Calculated properties

Crystal	Space group	System	Theory	Remark	me* [m_e]
LaBi2O4Cl	P4/mmm, No. 123	shear strain of +1.5% between the [110] and [001] directions	GGA-PBEsol	-	0.27
magnesium metastannate	Pca21, No. 29	with the lattice vectors of CdSnO3	vdW-DF2	-	0.20
HfZrGe2O8	C222, No. 21	-	GGA-PBE	-	0.57
SrCaSn2O6	Fm-3m, No. 225	at a pressure of 2.5 GPa	GGA-PBE	-	0.21
Li2TiMoO6	R3, No. 146	(11-20)-plane biaxial strain: -3%	GGA-PBE	doubtful	1.48
GaB2N2P	P3m1	-	SCAN	-	0.41
KNaH2Te2	Pm, No. 6	+3.6% uniaxial deformation along [010], cell otherwise fixed	WC	-	0.28
hexagonal lanthanum sesquioxide	-	-	GGA-PBE	doubtful	1.34
perovskite caesium cadmium fluoride	-	uniaxial [001] strain of +1.2%	PBE+D3	-	0.39
MgZn2O3	Cm	+3.6% biaxial strain in the (100) plane	GGA-PBEsol	-	0.21
InGa3S4	P3m1	+2% biaxial strain in the (0001) plane, other dimensions held	vdW-DF-cx	-	0.18
InGa5N6	P31m, No. 157	(10-10)-plane biaxial strain: +1%	GGA-PBEsol	-	0.13
In2Al3AsSb4	Imm2	-	GGA-PBE	-	0.03
cadmium zirconate	R3c, No. 161	uniaxial [1-100] strain of -1.5%	GGA-PBE	-	0.42
HAlO2	Cmc21, No. 36	-	PBE+D3(BJ)	-	0.43
Al4P2AsSb	Amm2, No. 38	-	GGA-PBE	-	0.29
W4S7Te	Cm, No. 8	+1.6% uniaxial deformation along [100], cell otherwise fixed	PBE+D3(BJ)	-	0.63
CdZnSSe	P3m1, No. 156	-	GGA-PBEsol	-	0.10
In2SeS	-	2D sheet, +4% in-plane uniaxial strain perpendicular to the shortest lattice vector, other dimensions fixed	DFT-LDA	-	0.19
magnesium telluride	Fm-3m, No. 225	-	GGA-PBE	-	0.21
CaC2-type barium dioxide	-	uniaxial [100] strain of +1%	optB88-vdW	-	0.57
SiGe	C2/c, No. 15	at a pressure of 1.5 GPa	GFN1-xTB (tight binding)	doubtful: the gap is so narrow that the bands may be inverted	0.31
WMoS2Se2	P-3m1, No. 164	+1% uniaxial deformation along [1-100], cell otherwise fixed	GGA-PBEsol	doubtful	0.71
germanium(II) fluoride	P212121, No. 19	uniaxial [001] strain of +4.5%	DFT-LDA	-	1.15